Calculated properties

| Formula | Space group | Method | Result |
|---|---|---|---|
| BaAgAl6 | P4/mmm | DFT-r2SCAN | (ρλ)_max (worst transport axis) 39.7 ×10⁻¹⁶ Ω m² |
| Th2Al2Se | R-3m | r²SCAN+rVV10 | (ρλ)_max (worst transport axis) 30.0 ×10⁻¹⁶ Ω m² |
| Th2Al2C3 | Pnnm | DFT-r2SCAN | (ρλ)_max (worst transport axis) 902 ×10⁻¹⁶ Ω m² |
| SrMg2InSi | I4mm | DFT-r2SCAN | (ρλ)_max (worst transport axis) 60.1 ×10⁻¹⁶ Ω m² |
| MnGaAm3S7 | P63 | DFT-r2SCAN | (ρλ)_max (worst transport axis) 274 ×10⁻¹⁶ Ω m²; spin polarization P of the electric current 100 % |
| HfVB4 | Immm | DFT-r2SCAN | (ρλ)_max (worst transport axis) 13.8 ×10⁻¹⁶ Ω m²; spin polarization P of the electric current 0.0 % |
| TiNb6Pt | Amm2 | DFT-r2SCAN | (ρλ)_max (worst transport axis) 10.6 ×10⁻¹⁶ Ω m² |
| Ba8Au5Ge | I-4 | DFT-r2SCAN | (ρλ)_max (worst transport axis) 62.9 ×10⁻¹⁶ Ω m² |